Formula, Symmetry, System, Functional, Remark, Result, measured
tetragonal ordered Cs0.5K0.5CuC2, P4/mmm, "+1.5% biaxial strain in (001), no Poisson relaxation", PBEsol, -, E_strain 1.141 meV per atom; mean in-plane stress (negative in compression) 0.568 GPa, -
rhombohedral IrZnF6, R-3, -, r²SCAN+D3(BJ), -, enthalpy of formation -2.00 eV/atom, -
triclinic AuAgCaSiTe3Se, P1, -, PBEsol, -, volume per atom 28.0 Å³ per atom, -
L12 TiPt3, Pm-3m, +0.5% uniaxial strain along [001], rMS-RPBEl, doubtful, density of states N(E) averaged over approximately E_F ± 0.2 eV 0.359 states/eV per atom, -
Sr2Ag2ZrSe4S, Cm, -, HSE06, -, calculated minimum direct band gap 1.250 eV, -
cubic CrPbF6, Fm-3m, -, MACE-MPA-0 (machine-learned potential), -, minimum optical phonon frequency ω_min at the Γ point (imaginary modes negative) 25.69 cm^-1, -
rhombohedral Al9PdAg5, R3, (10-10) plane strained biaxially by +1.2%, PET-OMat-S (machine-learned potential), -, E_strain 1.955 meV per atom; mean in-plane stress (negative in compression) 1.468 GPa, -
SnTaS2Te2, P3m1, -, vdW-DF2, doubtful: this method may have relaxed the cell to another structure than the given one, volume per atom 29.2 Å³ per atom, -
monoclinic Sb2TeSeS, C2/m, -, rev-vdW-DF2, -, average nearest-neighbor distance at the 6-coordinate Sb site 2.909 Å, -
monoclinic Ni2Co, C2/m, uniaxial strain ∥ [010]: -3%, PBEsol, -, a-axis length 7.811 Å; lattice parameter b 3.355 Å; cell length c 4.950 Å; density ρ 9.490 g cm⁻³; average nearest-neighbor distance ⟨d_NN⟩ 2.409 Å; minimum first-shell distance around Ni 2.407 Å, -
monoclinic Sc6AsP2Sb3, C2/m, (010) plane strained biaxially by -1.5%, SevenNet-l3i5 (machine-learned potential), -, volume per atom 22.0 Å³ per atom, -
body-centered cubic Nb, -, (110) plane strained biaxially by +1.6%, TM, -, calculated energy gap 0.00 eV, "unstrained Nb (Im-3m): band gap 0 eV (a metal, no gap)"